Calculated properties

crystal & space group & theory & compression modulus [GPa] \\
\hline
Ba$_2$TiNbO$_6$ & Fm-3m & MACE-MPA-0 (machine-learned potential) & 156 \\
ScTiN & P-6m2 & PET-OMat-S (machine-learned potential) & 116 \\